{"formula": "NbWMn4", "sg": "F-43m", "case": "Zr substituting for W, 1 in 4", "xc": "DFT-r2SCAN", "N(E) within ~0.4 eV of E_F [states/eV per atom]": 0.921, "degree of spin polarisation around E_F [%]": 38.02, "largest local magnetic moment (spin contribution) [μ_B]": 1.934}
{"formula": "Ta3Mo5", "sg": "Im-3m", "case": "neutral Ta-on-Mo antisite (Ta_Mo) (next to 8 Mo), 32-atom cell", "xc": "r2SCAN+SOC", "N(E) within ~0.4 eV of E_F [states/eV per atom]": 0.573}
{"formula": "Hf2Cr3Si", "sg": "P63/mmc", "xc": "optB88-vdW", "N(E) within ~0.4 eV of E_F [states/eV per atom]": 0.908}
{"formula": "Nb2C", "sg": "P-3m1", "case": "Na substituting for Nb (Na_Nb), 1 in 18", "xc": "DFT-HSE06", "N(E) within ~0.4 eV of E_F [states/eV per atom]": 0.315}
{"formula": "CsCu4Se3", "sg": "P4/mmm", "xc": "DFT-HSE06", "N(E) within ~0.4 eV of E_F [states/eV per atom]": 0.338}
{"formula": "SrMg4Y3", "sg": "P4/mmm", "case": "Ag substituting for Mg, 1 in 16", "xc": "MS0", "N(E) within ~0.4 eV of E_F [states/eV per atom]": 0.883}
{"formula": "Zr3Ta5C8", "sg": "C2/m", "case": "neutral Ta vacancy (V_Ta) (site 1 of 3), 48-atom cell", "xc": "optPBE-vdW", "N(E) within ~0.4 eV of E_F [states/eV per atom]": 0.268}
{"formula": "Ti10Si7", "sg": "P-31m", "xc": "DFT-r2SCAN", "N(E) within ~0.4 eV of E_F [states/eV per atom]": 0.672}
{"formula": "V3MoGe8", "sg": "Immm", "xc": "DFT-r2SCAN", "N(E) within ~0.4 eV of E_F [states/eV per atom]": 0.406, "ΔH_mix relative to MoGe2 (I4/mmm) and VGe2 (I4/mmm) [meV/atom]": -2.123}
{"formula": "HfZr4Se7Te3", "sg": "P3m1", "xc": "MS1", "N(E) within ~0.4 eV of E_F [states/eV per atom]": 0.205}
{"formula": "Y8NSe3S3", "sg": "R-3m", "case": "neutral Se vacancy (V_Se), 30-atom cell", "xc": "DFT-r2SCAN", "N(E) within ~0.4 eV of E_F [states/eV per atom]": 0.386}
{"formula": "Y4PdAg2Ga", "sg": "R-3m", "case": "In substituting for Ga (In_Ga), 1 in 4", "xc": "N12", "N(E) within ~0.4 eV of E_F [states/eV per atom]": 0.708}
{"formula": "Pt2CuAl3", "sg": "P-4m2", "xc": "HISS", "N(E) within ~0.4 eV of E_F [states/eV per atom]": 0.304}
{"formula": "HfMn8Al3", "sg": "P3m1", "case": "In substituting for Al (In_Al) (next to 3 Al, 1 Hf and 12 Mn), 1 in 9", "xc": "r2SCAN+rVV10", "remark": "doubtful: the cells may be in different spin or electronic states, so their differences needn't come from the stated change", "N(E) within ~0.4 eV of E_F [states/eV per atom]": 0.668, "degree of spin polarisation around E_F [%]": -28.55, "total magnetic moment per cell [μ_B]": 83.72, "largest local magnetic moment (spin contribution) [μ_B]": 3.838}
{"formula": "Pd2Si", "sg": "P31m", "case": "As substituting for Si (As_Si) (site 2 of 2), 1 in 9", "xc": "DFT-PBEsol", "N(E) within ~0.4 eV of E_F [states/eV per atom]": 0.197}
{"formula": "Ti4C2PSe", "sg": "P-6m2", "case": "neutral P-on-Se antisite, 32-atom cell", "xc": "DFT-HSE06", "N(E) within ~0.4 eV of E_F [states/eV per atom]": 0.345}
{"formula": "Co7Ni", "sg": "Fm-3m", "case": "Ir substituting for Co (Ir_Co) (next to 12 Co), 3.57% Ir", "xc": "DFT-r2SCAN", "N(E) within ~0.4 eV of E_F [states/eV per atom]": 0.858, "degree of spin polarisation around E_F [%]": -69.28, "total magnetic moment per cell [μ_B]": 54.06, "largest local magnetic moment (spin contribution) [μ_B]": 1.983}
{"formula": "Pd6SiSb2", "sg": "P31m", "case": "As substituting for Sb (As_Sb), 1 in 12", "xc": "HISS", "N(E) within ~0.4 eV of E_F [states/eV per atom]": 0.254}
{"formula": "CrPd3", "sg": "Pm-3m", "xc": "r2SCAN-L", "N(E) within ~0.4 eV of E_F [states/eV per atom]": 1.244, "degree of spin polarisation around E_F [%]": 43.49, "largest local magnetic moment (spin contribution) [μ_B]": 3.068}
{"formula": "CaPtP", "sg": "P213", "case": "neutral P vacancy (V_P), 24-atom cell", "xc": "DFT-HSE06", "remark": "doubtful: the average over energy may be far from the value at the Fermi level itself, and can even change the other way", "N(E) within ~0.4 eV of E_F [states/eV per atom]": 0.362}
{"formula": "NbAgIn2", "sg": "P4/mmm", "case": "neutral Ag vacancy (V_Ag), 32-atom cell", "xc": "optB88-vdW", "N(E) within ~0.4 eV of E_F [states/eV per atom]": 0.401}
{"formula": "La2RhPt3Si4", "sg": "P-4m2", "case": "Ni substituting for Si (site 3 of 3), 25% Ni", "xc": "optB88-vdW", "remark": "doubtful: the average over energy may be far from the value at the Fermi level itself, and can even change the other way", "N(E) within ~0.4 eV of E_F [states/eV per atom]": 0.579}
{"formula": "MgZrAu6", "sg": "C2/m", "case": "neutral Au-on-Zr antisite (Au_Zr), 32-atom cell", "xc": "DFT-r2SCAN", "N(E) within ~0.4 eV of E_F [states/eV per atom]": 0.351}
{"formula": "Ag3In4Sn", "sg": "P3m1", "case": "neutral Sn-on-Ag antisite (Sn_Ag) (site 1 of 3), 32-atom cell", "xc": "BLYP", "N(E) within ~0.4 eV of E_F [states/eV per atom]": 0.399}
{"formula": "L12 TiPd3", "case": "Zn substituting for Pd (Zn_Pd), 1 in 24", "xc": "HSEsol", "N(E) within ~0.4 eV of E_F [states/eV per atom]": 0.699}
{"formula": "VSn2TaTe5Se3", "sg": "Pm", "xc": "rev-vdW-DF2", "N(E) within ~0.4 eV of E_F [states/eV per atom]": 0.530}
{"formula": "Ta3NbIr5", "sg": "Imm2", "xc": "DFT-HSE06", "remark": "doubtful: the cells may differ in a second way, such as a distortion that only some of them made, so their differences needn't come from the stated change", "N(E) within ~0.4 eV of E_F [states/eV per atom]": 0.346, "ΔH_mix relative to Ta4Ir5 (I4/mmm) and Nb4Ir5 (I4/mmm) [meV/atom]": -11.65}
{"formula": "Hf3ZrGaSi", "sg": "C2", "xc": "DFT-PBEsol", "N(E) within ~0.4 eV of E_F [states/eV per atom]": 0.780, "shear modulus (VRH average) [GPa]": 81.33, "E_VRH [GPa]": 202.7, "ω_max(Γ) of the simulation cell [cm-1]": 318.5, "ΔH_mix relative to Zr4GaSi (I422) and Hf4GaSi (I422) [meV/atom]": 2.105, "Hill-averaged Poisson ratio": 0.246}
{"formula": "NbRuCo4", "sg": "F-43m", "xc": "DFT-r2SCAN", "N(E) within ~0.4 eV of E_F [states/eV per atom]": 0.943, "degree of spin polarisation around E_F [%]": -48.29, "largest local magnetic moment (spin contribution) [μ_B]": 1.875}
{"formula": "Pd5Au2Cu", "sg": "I4/mmm", "xc": "DFT-HSE06", "N(E) within ~0.4 eV of E_F [states/eV per atom]": 0.567}
{"formula": "V3Co", "sg": "Pm-3n", "case": "Zn substituting for V, 1 in 24", "xc": "DFT-r2SCAN", "N(E) within ~0.4 eV of E_F [states/eV per atom]": 0.874}
{"formula": "Pt5SSe8Te", "sg": "P3m1", "xc": "optB88-vdW", "N(E) within ~0.4 eV of E_F [states/eV per atom]": 0.273}